First-principles data

We ran hybrid DFT (HSE06) on the Sc-Ir-Ga compound Sc<sub>3</sub>IrGa<sub>5</sub> (P-62m) and found that its computed band gap is 0.00 eV.
We ran optB88-vdW on HfSe<sub>5</sub> (hafnium selenide) (Cmcm) and found that its computed band gap is 0.00 eV.